Simulation summary

interstitial O near the interface of amorphous SiO2 on amorphous InGaZnO4, 3.0 Å into the amorphous InGaZnO4 from interface 2, bonded to 1 In + 1 O at charge +1, bonded to 3 In at charge -2 / HSE06 hybrid DFT (remark: one site in one model) / total spin magnetisation in charge state 0 0.00 Bohr magnetons / shortest interatomic distance from the O atom to a bonded neighbor, O, charge state 0 1.437 Å / IAO-based partial atomic charge on O at total charge 0 -0.48 e
the gas-phase dissociative ionization e⁻ + TiCp(NH2)3 → Ti(NH2)3 + Cp⁺ + 2 e⁻ / r2SCAN-D4//ωB97X-D3(BJ) (remark: not checked against measurements) / thermochemical threshold E_th(0 K) 11.52 eV
the aqueous cleavage of the Ge-O bond of Ge(OH)2F-OSiH3 (a cluster model of SiGe's oxide) by HF, 3 further explicit waters, etchant at 1 mol/L, associative path / ωB97M-V/C-PCM//B3LYP-D4 (remark: this method missed its lab check) / free energy of the adduct INT4 relative to the isolated reactants at 25 °C 25.1 kJ/mol / ΔG(TS5, Ge-O breaking) at 25 °C relative to separated reactants 26.2 kJ/mol / ΔG of the product complex vs. separated reactants (25 °C) 18.1 kJ/mol
disilicon dinitride oxide (Si2N2O) in No. 36, Sn_Si center, charge -1, spin 1/2, about C1 symmetry, nucleus: O with 1 Si at 1.62 Å and 1 Sn at 2.02 Å, 2.02 Å from the atom with the most spin / r2SCAN on HSE06 geometries (remark: this charge is never the stable one) / eQV_zz/h at the ¹⁷O nucleus 3.58 MHz / integrated spin magnetization in the atom's Voronoi volume 0.192 electrons
clean Si(100)-p(2×2) surface with asymmetric dimers, surface Si atom (bonded to 3 Si, and to Ga of the adsorbate; 0.1 Å below the adsorbate-free surface's top heavy atom) beside reacted GaCl3 (split into Ga (on Si) and 3 × Cl (on Si)), at a coverage of 0.85/nm² / r2SCAN+rVV10 (remark: other products may be lower) / smallest bond length d(Si–Si) 2.36 Å / largest bond length d(Si–Si) 2.40 Å / Si–Ga bond length to the adsorbate 2.67 Å
HfF4 in the amorphous phase, reaction Hf* + F* + Hhfac(g) → Hf(hfac)* + HF(g) at a top Hf atom (originally bonded to 6 F), 1.39 nm² supercell / rev-vdW-DF2//r2SCAN+rVV10 (remark: not checked against measurements; one site of one small amorphous model) / reaction energy of ligand uptake -0.46 eV
IrAl thermal ALD on Al/Ir-terminated IrAl(110) using IrCl(CO)3 followed by AlH3(N(CH3)3), doses: 10 Pa for 2 s then 100 Pa for 10 s, with 5 s purges / a mean-field microkinetic model on rev-vdW-DF2 (worse than guessing on published processes) (remark: this model missed its lab check; growth from the precursor alone may be false; the model has no sink for the precursor's carbon, so any that stays limits growth; saturation is unsure, as dense layers rebuild the surface; the cycles deposit an excess of the co-reactant's metal, off the film's composition, with solid C favoured; the amount may depend on the film's assumed reach; the co-reactant alone keeps depositing its own metal; the outcome rests on a by-product's vapour pressure, which is very unsure) / net number of Al atoms deposited per unit area per cycle at 200 °C 1200 atoms/nm² / net number of Ir atoms deposited per unit area per cycle at 200 °C 17 atoms/nm²
bulk solid phase of ScF3 in Pm-3m, etch reaction ScF3(s) + 2 CH4(g) → ScF(CH3)2(g) + 2 HF(g) / HSE06-D3(BJ)//r2SCAN+rVV10 (remark: only r2SCAN+rVV10 has a lab check's verdict) / overall reaction energy per atom removed 8.83 eV
HfO2(001) in the monoclinic phase, hydroxylated with 7.6 bridge-site OH per nm², etch step *Hf + *OH + HF(g) → *Hf-F + H2O(g) (HF turning OH into H2O), 1.06 nm² supercell / transition-state theory on RPBE//r2SCAN+rVV10 (remark: not checked against measurements; the barrier may be largely the molecule's release from another site; the products lie above the transition state) / log10 of the reaction rate per free site (s⁻¹) from the gas at 1 Torr and 600 °C 1.6 / log10 of the rate constant (s⁻¹) from the adsorbed state at 25 °C 7.8 / log10 of the rate constant (s⁻¹) from the adsorbed state at 250 °C 9.9
H2O* + I* → HI* + OH* on CoAl(110) (Al/Co termination) / optB88-vdW//rev-vdW-DF2 (remark: not checked against measurements) / Δ_rE for separately adsorbed species 1.06 eV
antimony cluster (n = 3) on a monolayer WS2 support, most stable flat-lying geometry / r2SCAN+rVV10 / shortest Sb-Sb distance in the cluster 2.71 Å / min. distance to a surface sulfur atom 3.57 Å / net Bader charge of the cluster 0.14 e / total Hirshfeld spin moment of the cluster 0.8 Bohr magnetons / energy to detach the cluster from the support with its shape held frozen (positive if bound) 0.59 eV
(22-47)[1-100] symmetric tilt GB in hcp Ru / LAK + Landauer transport (remark: the same calculation in r2SCAN missed its lab check) / AR 0.733 fΩ m² / average reflection probability R 56.3 % / Landauer–Büttiker conductance per unit area 0.7688 ×10¹⁵ S/m²
oxygen vacancy (V_O) in low-density amorphous InGaZnO4 (ρ = 4.75 g/cm³), mean across sites, E_F at CBM, reservoir ½O2 / HISS (remark: a learned potential made the glass; not checked against measurements) / E_f (q = +2) 5.15 eV / E_f (q = 0) 3.66 eV
α-cristobalite SiO2(101) surface with a coverage of 4.9 F/nm², etch step (*O)2SiF2 + CF2(g) → (*O)SiF2-CF2-*O (CF2 inserting into the Si-O back bond; once the site has reacted with 1 HF), cell area 1.63 nm² / HSE06-D3(BJ)//r2SCAN+rVV10 (remark: r2SCAN+rVV10 missed its lab check on barriers) / ΔE‡ relative to the adsorbed reactants 0.54 eV / ΔE_TS vs. isolated reactants 0.35 eV / backward activation energy E_a,b 1.13 eV / overall activation barrier ΔE‡ (largest uphill difference between any state and a subsequent one) 0.54 eV
gaseous Zr(CH2tBu)Cl3 / PBE0-D3(BJ) / permanent electric dipole moment 2.16 D / orbital energy of the HOMO -7.82 eV / calculated HOMO-LUMO separation 5.62 eV / ZPE 397.1 kJ/mol / standard molar entropy at 298 K 495 J/(mol K) / ω of the strongest IR band (harmonic) 413 cm⁻¹
otherwise H-covered Si(001)-2×1, with its top layer of Ge, reaction SiH2* → Si* + H2(g) (elimination from an adsorbed fragment; the group's H leaves with one of its own H atoms) bridging the two atoms of one dimer (Ge and Ge), 2.36 nm² cell / r2SCAN+rVV10 (remark: not checked against measurements) / energy change of reaction, final state = separated products 1.60 eV / reaction energy, final state = products on the surface before desorption 1.57 eV / ΔE_des of the gaseous product 0.03 eV
amorphous In-Zn oxide (In:Zn = 1:5), Zn atom (bonded to 3 O; to 4 O without the defect; 2.65 Å from the defect) at an O vacancy (charge +2; the missing O was bonded to 4 Zn; nearest metals Zn at 2.1 Å, Zn at 2.5 Å, Zn at 2.6 Å, Zn at 2.7 Å and Zn at 3.7 Å) / r2SCAN meta-GGA (remark: not checked against measurements; a learned potential made the glass; includes a lasting rearrangement of the glass; without the cell's charged background, about 0.2 eV higher per unit of positive charge; with the core hole its sign may differ) / Zn 1s XPS binding energy shift (initial-state approximation) referenced to the mean of all Zn sites in the defect-free film 1.25 eV / initial-state ΔBE(Zn 1s) vs. the same atom without the defect 0.82 eV
P6_3mc ZnO, (0001) growth plane, 0% biaxial strain / DFT (PBEsol) (remark: the same calculation in r2SCAN+rVV10 missed its lab check) / ε_∞,⊥ 5.27 / electronic contribution-only relative permittivity ε_∞,33, 3 ∥ c 5.32
clean NiAl(110), surface Ni atom (bonded to 6 Al and 3 Ni, and to O of the adsorbate; 0.2 Å below the adsorbate-free surface's top heavy atom; one of 2 alike) beside intact adsorbed O3, at a coverage of 1.08/nm² / PBEsol ΔSCF on r2SCAN+rVV10 geometries (remark: its lab check passed, but had no case like this; at best metastable, as a reacted form is lower) / Ni 2p3/2 binding energy (referenced to the Fermi level, calibrated to one measured line) 852.50 eV / XPS chemical shift of Ni 2p3/2 from the substrate component -0.37 eV
conversion of surface-bound NH3 to surface-bound NH2 and one H adatom on Ir(111) with acac preadsorbed at an areal density of 3.1 nm⁻², 1.61 nm² cell, acac: acetylacetonate / harmonic transition-state theory on RPBE//rev-vdW-DF2 (remark: the layer has a lower arrangement that the search missed; the layer rearranges into a lower form than its reference; the search may have missed a lower arrangement of the layer) / log10 of the reactive sticking probability at 300 °C, assuming no blocking by the layer -15.6
e + PF2Cl → F + PFCl+ + 2e (dissociative ionization, gas phase) / B2GP-PLYP-D3(BJ)//ωB97X-D3(BJ) (remark: not checked against measurements) / thermochemical threshold E_th(0 K) 13.93 eV
polar orthorhombic (Pca21) HfO2 with Si on 6.25% of the cation sites, (001) film at -2% biaxial strain, one quasi-random Hf30Si2O64 cell / DFT-LDA (remark: not checked against measurements) / unit-cell parameter a 5.103 Å / b-axis lattice constant 4.849 Å / c lattice parameter 5.043 Å
aluminum interstitial in amorphous Na2Si2O5, charge state q = 0, lowest-energy site per supercell, averaged over supercells / r2SCAN+rVV10 on r2SCAN geometries (remark: not checked against measurements; a learned potential made the glass; charge or spin leaves the guest in some cells) / incorporation energy with respect to bulk Al 0.30 eV / incorporation energy relative to an isolated Al atom -3.44 eV
an isolated pair of neutral Xe and Bi atoms, lowest electronic state found, the interaction energy over the bare nuclei's repulsion / scalar-relativistic r2SCAN (remark: not checked against measurements) / screening function at r = 0.4 Å 0.0585 / screening function at r = 0.45 Å 0.0464 / screening function at r = 0.5 Å 0.0376 / screening function at r = 0.6 Å 0.0253 / screening function at r = 0.7 Å 0.0173 / screening function at r = 0.8 Å 0.0123
the reactant complex of the gas-phase oxidative addition Ru(C2H5)Cp(CO) + Si2H6 → Ru(C2H5)(SiH3)2Cp(CO), singlet / ωB97M-V//ωB97X-D3(BJ) (remark: not checked against measurements) / H − H(separated reactants) at 298 K -95.3 kJ/mol
the gas-phase dissociation HfCp2Br → HfCpBr + Cp / ωB97M-V//ωB97X-D3(BJ) (remark: not checked against measurements; a ground state's spin is unsure; spin-contaminated) / dissociation energy at 0 K 4.56 eV
gaseous AsHPh, name: hydrido(phenyl)arsenic / binary-encounter-Bethe (BEB) theory on Hartree-Fock orbitals with an ωB97M-V threshold (remark: not checked against measurements) / electron-impact total ionization cross section (TICS) at 8 eV 0.0480 Å² / electron-impact total ionization cross section (TICS) at 10 eV 0.387 Å² / electron-impact total ionization cross section (TICS) at 12 eV 1.42 Å² / electron-impact total ionization cross section (TICS) at 15 eV 3.35 Å² / electron-impact total ionization cross section (TICS) at 20 eV 6.83 Å² / electron-impact total ionization cross section (TICS) at 30 eV 11.9 Å²
hydroxylated anatase TiO2(001), with 4.7 terminal OH per nm², etch step HBr(g) → Br (on 1 Ti) + H (on 1 O) (HBr splitting its H-Br bond, starting over Ti and O), 1.28 nm² cell / r2SCAN+rVV10 / interatomic Br-H distance in the activated complex (bond cleaved by the reaction) 1.61 Å / ω_imag at the TS, lower bound on its absolute value 440 cm⁻¹
tetragonal (P42/nmc) ZrO2 with Ti on 12.5% of the cation sites, clamped to the polar phase's (001) plane at 0% biaxial strain, in its own lowest orientation, one quasi-random Zr28Ti4O64 cell / r2SCAN+rVV10 (remark: the tetragonal cell is distorted, and is tetragonal only on average) / average volume per cation 33.47 Å³ / mean in-plane stress (tensile positive) -1.1 GPa
cleavage of the Si(OH)-Si bond beneath the dimer of the H-capped Si9 cage model of Si(100) by HF2⁻ in water, 3 additional explicit H₂O, etchant at 1 mol L⁻¹, associative reaction path / LC-ωPBE-D3(BJ)/SMD//B3LYP-D4 (remark: this method missed its lab check) / ΔG of the product complex vs. separated reactants (25 °C) -55.3 kJ/mol
bare Ta(110), ordered monolayer of the thiol C6H6S (R-SH → RS* + ½ H2, R = phenyl) / BEEF-vdW on rev-vdW-DF2 geometries (remark: not checked against measurements; a small difference, which magnifies errors) / grafting energy per additional molecule between grafting densities of 4.35 and 5.21 nm⁻² (negative = favourable) -0.7 eV
5-layer stack of H-MoTe2 in AbA CaC AbA CaC AbA stacking, sites labeled bottom to top, uppercase for anions and lowercase for cations / rev-vdW-DF2 (remark: not checked against measurements) / ⟨φ⟩_2 − ⟨φ⟩_1 (layer averages of the electrostatic potential at the atoms, numbered from the lowest layer) 62.7 mV / ⟨φ⟩_3 − ⟨φ⟩_2 (layer averages of the electrostatic potential at the atoms, numbered from the lowest layer) -51.2 mV / ⟨φ⟩_4 − ⟨φ⟩_3 (layer averages of the electrostatic potential at the atoms, numbered from the lowest layer) 51.2 mV / ⟨φ⟩_5 − ⟨φ⟩_4 (layer averages of the electrostatic potential at the atoms, numbered from the lowest layer) -62.7 mV